Calculated properties

DFT (LDA) run on AuVO2 (gold vanadium oxide) [R-3m, no. 166] (remark: doubtful: it relaxed to a cell whose proportions differ from the given one's by over 8%) finished: density of states within about 0.2 eV of the Fermi level = 0.626 states/eV per atom, mean Fermi velocity = 3.021 10⁵ m/s, spin polarisation near the Fermi level = 18.73 %, largest spin moment on one atom = 0.414 μB
DFT-PBEsol run on Al3PAs2 [Imm2, no. 44], -1.5% uniaxial deformation along [010] (remark: without LO-TO splitting) finished: highest zone-center phonon frequency = 423 cm⁻¹
MEAM (force field) run on PdNi intermetallic [R-3m, no. 166], (0001)-plane biaxial strain: +1.5% finished: energy relative to the unstrained cell = 5.737 meV/atom, mean in-plane stress, positive in tension = 4.430 GPa
SCAN run on V3Al [Pm-3n] finished: net magnetic moment = 0.48 μB per atom
GFN1-xTB (tight binding) run on Ti3CN2 [P-3m1, no. 164], (11-20)-plane biaxial strain: +0.5% finished: energy relative to the unstrained cell = 0.765 meV/atom, mean in-plane stress, positive in tension = 2.107 GPa
revPBE run on SrZrFe4 [F-43m], at 8 GPa finished: net magnetic moment = 1.04 μB per atom
DFT-PBEsol run on MoTiC2 [P3m1] finished: volume = 11.5 Å³ per atom
DFT-PBEsol run on Mg2GeSiO6 [Cc, no. 9] finished: hole mass (harmonic mean over directions) = 2.304 m_e
PET-OMat-S (machine-learned potential) run on Ni7Sn4 intermetallic [P-6m2, no. 187] finished: shear modulus (Hill average) = 44.91 GPa, Young's modulus (Hill average) = 121.5 GPa, elastic constant C11 = 225.5 GPa, elastic constant C12 = 144.1 GPa, elastic constant C13 = 65.30 GPa, elastic constant C33 = 238.6 GPa
PET-OMat-S (machine-learned potential) run on BAlPSb [Pmm2, no. 25] finished: lowest optical phonon at the zone centre (negative if imaginary) = 123.5 cm⁻¹
GFN1-xTB (tight binding) run on In3PAs2 [Pmm2, no. 25], ε_biax = +2% in the (001) plane, all other strains zero finished: energy relative to the unstrained cell = 7.970 meV/atom, mean in-plane stress, positive in tension = 2.223 GPa
DFT-PBEsol run on NiFe intermetallic [C2/m, no. 12], (001)-plane biaxial strain: +1.5% finished: longest distance from Fe to its first shell of neighbours = 2.576 Å, strain normal to the (001) plane = -1.464 %